crystal	space group	case	theory	remark	²⁹Si isotropic hyperfine coupling constant [MHz]	²⁹Si anisotropic HFCC A_aniso (A∥ = A_iso + 2A_aniso) [MHz]
c-Si	-	aluminum–gold complex (Al_{Si}–Au_{Si}), charge +1, spin 1/2, about Cs symmetry, nucleus: Si with 3 Si at 2.33 to 2.37 Å and 1 Au at 2.45 Å, 4.12 Å from the atom with the most spin, mean of 2 alike	r2SCAN on HSE06 geometries	rough, as it's sensitive to the k-mesh; the isotropic part lacks core polarization	-16.3	-8.39
3C-SiC	-	hydrogen interstitial defect (Hᵢ), 3C polytype, charge 0, spin 1/2, about Cs symmetry, nucleus: Si with 4 C at 1.87 to 1.90 Å, 2.71 Å from the atom with the most spin, mean of 3 alike	HSE06	this charge is never the stable one; the cell is far too small for this state; the isotropic part lacks core polarization	-6.29	-0.56
β-Si₃N₄	-	germanium–vacancy complex (Ge_{Si}–Vac_{N}), charge 0, spin 1/2, on the N site with 3 Si at a mean 1.73 Å, about Cs symmetry, nucleus: Si with 3 N at 1.72 to 1.74 Å, with the most spin	PBEsol on HSE06 geometries	the isotropic part lacks core polarization	-518	-31.9
alpha-quartz SiO2	P3221	P on Si's site next to interstitial F, charge +1, spin 1/2, about C1 symmetry, nucleus: Si with 4 O at 1.62 to 1.88 Å and 1 F at 1.64 Å, 1.88 Å from the atom with the most spin	r2SCAN on HSE06 geometries	HSE06, which gave the structure, may spread the hole too far; the isotropic part lacks core polarization	15.9	-0.37